| crystal | symmetry | system | functional | result |
|---|---|---|---|---|
| baddeleyite-type hafnium oxide | - | Mg–C complex (Mg_Hf–C_O), net charge +1, electron spin 1/2, host O site with 3 bonds to Hf averaging 2.08 Å, symmetry close to C1 | PBEsol on HSE06 geometries | combined contribution of all carbon atoms to the net spin magnetisation 0.54 electrons; combined contribution of all hafnium atoms to the net spin magnetisation 0.09 electrons; combined contribution of all magnesium atoms to the net spin magnetisation 0.05 electrons; combined contribution of all oxygen atoms to the net spin magnetisation 0.32 electrons |
| C | Fd-3m | Ru on C's site, charge +1, spin 1/2, about D2d symmetry | DFT-HSE06 | combined contribution of all carbon atoms to the net spin magnetisation 0.21 electrons; combined contribution of all ruthenium atoms to the net spin magnetisation 0.79 electrons |